{"compound": "Sc₃In₂N₅", "space_group": "I4/mmm, #139", "system": "+2.25% strain along the [001] axis, no transverse cell relaxation", "method": "r2SCAN", "calculated bandgap energy [eV]": 0.88}
{"compound": "CSi₂O₆", "space_group": "C2, #5", "method": "GW (G0W0@PBE)", "calculated bandgap energy [eV]": 9.03}
{"compound": "AuGaTe₂", "space_group": "P6̄m2, #187", "method": "PBE+D3(BJ)", "V/N [Å^3/atom]": 31.3}
{"compound": "Ga2Al5As5Sb2", "space_group": "R3m", "method": "PBEsol", "ΔH_f [eV atom⁻¹]": -0.32}
{"compound": "AgWO₃", "space_group": "Pm3̄m, #221", "method": "PBEsol", "crystal density [g/cc]": 9.623, "mean nearest-neighbour (NN) spacing [angstrom]": 2.103, "cell parameter a [angstrom]": 3.885, "average distance from the Ag site to its 12 nearest neighbors [angstrom]": 2.747}
{"compound": "Ga₂Al₅As₇", "space_group": "C2, #5", "method": "PBEsol", "V/N [Å^3/atom]": 23.0}
{"compound": "TiHf₂S₄Se₂", "system": "2D form", "method": "WC", "electron affinity [eV]": 5.47}
{"compound": "1T-HfS2", "space_group": "P-3m1", "method": "PBE+D3(BJ)", "minimum optical phonon frequency ω_min at the Γ point (imaginary modes negative) [cm-1]": 151.1}
{"compound": "Au₂NiAg", "space_group": "F4̄3m, #216", "system": "with the lattice vectors of Cu₂NiAg", "method": "PBEsol", "density of states N(E) averaged over approximately E_F ± 0.2 eV [states/eV per atom]": 0.389, "Fermi velocity averaged over the Fermi surface [10⁵ m/s]": 7.332, "maximum local spin moment [μB]": 0.000}
{"compound": "ThCr2Si2-type BaCo2As2", "space_group": "I4/mmm", "system": "spins alternating (001) planes", "method": "LDA", "magnetization M [μB per atom]": 0.00}
{"compound": "In₂Ga₂As₃P", "space_group": "P3m1, #156", "system": "ε_biax = +2% in the (101̄0) plane", "method": "PBE", "strain energy E_s [meV/atom]": 7.180, "average in-plane normal stress (+ tensile, − compressive) [GPa]": 2.191}
{"compound": "InAlP₂", "space_group": "R3m, #160", "system": "8 GPa", "method": "PBEsol", "V/N [Å^3/atom]": 20.9}
{"compound": "CrNbC₂", "space_group": "R3̄m, #166", "method": "PBE", "V/N [Å^3/atom]": 10.0}
{"compound": "Pb2TiSnO6", "space_group": "Pmm2", "method": "PBEsol", "crystal density [g/cc]": 8.644, "mean nearest-neighbour (NN) spacing [angstrom]": 2.056, "cell parameter a [angstrom]": 4.008, "cell parameter along the b axis [angstrom]": 5.650, "c lattice constant [angstrom]": 5.743, "average distance from the Ti site to its 6 nearest neighbors [angstrom]": 1.983}
{"compound": "LaY4As5", "space_group": "R-3m", "method": "LDA", "V/N [Å^3/atom]": 24.0}
{"compound": "RbLaNiO3", "space_group": "Imm2", "system": "at 2 GPa", "method": "PBEsol", "cell parameter a [angstrom]": 3.739, "cell parameter along the b axis [angstrom]": 3.804, "c lattice constant [angstrom]": 12.16, "crystal density [g/cc]": 6.359, "mean nearest-neighbour (NN) spacing [angstrom]": 2.070}
{"compound": "Mg₅S₃Se₂", "space_group": "I4̄m2, #119", "method": "r2SCAN", "electron effective mass m* [m_0]": 0.25}
{"compound": "RbO3Cl", "space_group": "R3m", "system": "+1.6% uniaxial strain along [1-100]", "method": "PBE", "calculated bandgap energy [eV]": 5.33}
{"compound": "Cu₃In₂AlO₆", "space_group": "C2/m, #12", "method": "PBE", "remark": "doubtful: it includes the strain energy of another functional's geometry", "ΔH_f [eV atom⁻¹]": -1.33}
{"compound": "CuGaSSe", "space_group": "P3m1", "system": "+0.5% biaxial strain in the (11-20) plane", "method": "PBE+D3", "density of states N(E) averaged over approximately E_F ± 0.2 eV [states/eV per atom]": 0.265, "Fermi velocity averaged over the Fermi surface [10⁵ m/s]": 2.373}
{"compound": "Mg₂Cd₄HgSe₇", "space_group": "R3m, #160", "method": "PBEsol", "calculated smallest valence-to-conduction band gap at the same k-point [eV]": 0.309}
{"compound": "TiSnSe₄", "system": "2D form, biaxially strained in plane by +0.75%", "method": "LDA", "remark": "without LO-TO splitting", "top zone-centre optical mode [cm-1]": 268}
{"compound": "zinc-blende AlP", "space_group": "F-43m", "experiment": "smallest direct gap 3.6 eV (298 K, at zone centre)", "method": "RPBE+D3", "calculated smallest valence-to-conduction band gap at the same k-point [eV]": 3.359}
{"compound": "MgSnS₂", "space_group": "P4/nmm, #129", "system": "4 GPa", "method": "HSE06@PBE", "calculated smallest valence-to-conduction band gap at the same k-point [eV]": 1.864}